crystal, case, theory, remark, result
perovskite BaCeO3, "stress-free, space group Pnma, pseudocubic axes a ≤ b ≤ c", r2SCAN+rVV10, not checked against measurements, mean angle subtended at a shared anion by adjacent octahedral cations 155.7 °; largest departure of a unit-cell angle from 90° 0.2 °
CNC(CH3)(O)NC(a) → CNC(CH3)NC(a) + O(a) on the Rh(111) facet, -, r2SCAN+rVV10//rev-vdW-DF2, the same calculation in rev-vdW-DF2 missed its lab check; the slab's lower magnetic state isn't used, "forward barrier E_a,fwd, referenced to the adsorbed reactant 0.14 eV"
amorphous Al2O3 with 7.2 OH per 100 Å² of surface, "reaction O-H* + MoCl5 → O-MoCl4* + HCl at a full inhibitor layer of methanethiol (bound by MeSH + OH* → CH3S* + H2O; 4.5 per nm²), less one molecule per cell,, 1.11 nm² supercell, gas pressure 10 Pa", transition-state theory on optB88-vdW//r2SCAN+rVV10, not checked against measurements; an unconfirmed saddle; one patch of a glass that a learned potential made; the slab has a lower form; with estimated vibrations, "log10 of the net rate per site in s⁻¹ at 250 °C, ignoring competing reactions -7.0; log10 of the net rate per site in s⁻¹ at 400 °C, ignoring competing reactions -5.4; log10 of the net rate per site in s⁻¹ at 550 °C, ignoring competing reactions -4.8"
second transition state in the aqueous cleavage of the Si-O bond of SiH(OH)2-OSiH3 (a cluster model of hydrogen silsesquioxane) by HF, "3 further explicit waters, etchant at 1 mol/L, associative path; at this point: H transfer", B3LYP-D4/C-PCM, -, Si–O distance to the leaving group 1.845 Å; magnitude of the imaginary wavenumber 430 cm⁻¹